α-cristobalite SiO2(101) slab terminated by 4.9 single Si–OH groups per nm² of surface, etch step (*O)3SiF + HF(g) + H2O(g) → (*O)2SiF2 + *OH + H2O(g) (HF breaking the Si-O back bond, with H2O as the proton's relay; biaxially strained by -4%), 1.50 nm² cell by RPBE//r2SCAN+rVV10 (remark: not checked against measurements; a better way to the gas may need less) -> desorption energy E_des of the volatile product 0.01 eV